Simulation summary

According to DFT (r2SCAN), an extra S atom in amorphous TaN (mean over cells) (remark: not checked against measurements; the glass itself settled at a site, which makes this unsure; a most stable site has a host atom moved to another place, and a lower one may have been missed; a cell of the glass isn't fully settled; a learned potential made the glass) has a zero-point correction to the solution energy at the most stable site (from triplet S2 gas) of 0.04 eV.

At the DFT (r2SCAN) level, one additional F atom incorporated in an amorphous Ti₄₂C₁₇N₄₁ matrix (avg. across cells) (remark: not checked against measurements; a site's energy may be too low, if the glass itself settled; a cell of the glass isn't fully settled; a most stable site has a host atom moved to another place, and a lower one may have been missed; the glass itself settled at a site, which makes this unsure; a learned potential made the glass) shows a quantum zero-point correction to the solution energy at the preferred site from molecular F₂ gas of 0.03 eV.

According to DFT (r2SCAN), an extra Cl atom in amorphous W2N (mean over cells) (remark: not checked against measurements; the glass itself settled at a site, which makes this unsure; a cell of the glass isn't fully settled; a most stable site has a host atom moved to another place, and a lower one may have been missed; a learned potential made the glass) has a quantum zero-point correction to the solution energy at the preferred site from molecular Cl₂ gas of 0.04 eV.

At the DFT (r2SCAN) level, one additional N atom incorporated in an amorphous Mo₂C matrix (avg. across cells) (remark: not checked against measurements; a most stable site has a host atom moved to another place, and a lower one may have been missed; a cell of the glass isn't fully settled; a learned potential made the glass) shows a quantum zero-point correction to the solution energy at the preferred site from molecular N₂ gas of 0.02 eV.